Computed values

Formula  Space group  Case  expt.  Functional  Remark  Result
intermetallic Sc₂IrCu  Fm3̄m  +0.8% (110) biaxial strain  -  HSE06  -  DOS within ~0.2 eV of EF 0.440 states/eV per atom; mean Fermi velocity ⟨vF⟩ 5.791 10⁵ m/s; strain energy 1.368 meV atom⁻¹; direction-averaged in-plane stress σip (positive for tension) 1.585 GPa
lanthanum tin selenide La₄SnSe₃  I4/mmm  -  -  PBEsol  -  C33 174.0 GPa; C44 19.45 GPa; Poisson's ratio from the Hill-averaged bulk and shear moduli 0.278; longitudinal sound speed in the polycrystalline material 4.194 km/s; vt (polycrystal) 2.326 km/s; Debye temperature from elastic constants 251.0 K
BrF₂K₃  Immm  -  -  HSE06  -  Debye temperature from elastic constants 228.8 K
indium vanadium selenide InVSe₂  P6̄m2  +1.5% [0001]/[11̄00] shear strain  -  PBEsol+DMFT  -  largest long-lived d-shell local moment in the paramagnetic state 0.392 Bohr magnetons; maximum short-time (τ = 0) d-shell moment 1.909 Bohr magnetons; quasiparticle mass enhancement 1/Z 1.344
Bi₂CdSi  I4̄2d  -  -  r2SCAN  -  calculated E_gap 0.00 eV
AlGaMgSSeTe₂  P1  +1.5% (010) biaxial strain  -  MACE-MPA-0 (machine-learned potential)  -  atomic volume 29.5 Å³ per atom
Sr4LaZn  P4/mmm  -  -  LDA  -  DOS within ~0.4 eV of EF 1.354 states/eV per atom
K₂O₄PTl  Imm2  -  -  PBEsol  doubtful  hole effective mass (harmonic mean over directions) 1.310 m_e
cesium gold chloride Cs₃AuCl₂  I4/mmm  -  -  DD-RSH-CAM  -  calculated direct band gap 4.539 eV
AlB₃Ga₃N₇  R3m  under 8 GPa pressure  -  PBEsol  -  atomic volume 8.6 Å³ per atom
Y2RuPtZn  Imm2  -  -  HSE06  without LO-TO splitting  top zone-centre optical mode 225 1/cm
intermetallic NiCu₄Al₅  P4/mmm  -  -  r2SCAN  -  atomic volume 12.6 Å³ per atom
Zr2InZn  P4/mmm  -  -  HSE06  -  formation energy per atom -0.31 eV per atom
Ba2CdF6  P-3m1  -  -  SevenNet-0+D3(BJ) (machine-learned potential)  -  C44 35.68 GPa; Poisson's ratio from the Hill-averaged bulk and shear moduli 0.318; longitudinal sound speed in the polycrystalline material 4.236 km/s; vt (polycrystal) 2.188 km/s; Debye temperature from elastic constants 287.3 K
ordered Mg₀.₅Zn₀.₅O  C2/m  under 5 GPa pressure  Mg0.5Zn0.5O (alloy): band gap = 4.5 eV (film)  TASK  -  calculated E_gap 4.13 eV
zirconium platinum sulfide ZrPt₃S₈  P3̄m1  -  -  rVV10  -  bulk modulus B 45 GPa